First-principles data

Formula	System	Functional	Remark	ν̃_harm [cm-1]
(2×1)-reconstructed Ge(100) surface with each dimer capped by one SH and one H and all SH on the same side of the row	band of the Ge-H stretch of GeH bonded to three Ge (one mode per cell) at the reacting site after the step S-H* + MoO2Cl2 → S-MoO2Cl* + HCl, 1.3 nm² cell	DFT (PBEsol)	the product may have lower forms	2014
clean Rh(111)	gain peak (mostly the umbrella of CH3 bonded to two Rh) in the infrared difference spectrum (after less before, reacting groups only, field normal to the surface, 20 cm-1 line width) of the step AlMe3 → AlMe2* + Me*, 1.0 nm² cell	r2SCAN+rVV10	such values missed their lab check in r2SCAN+rVV10; the product may have lower forms	1328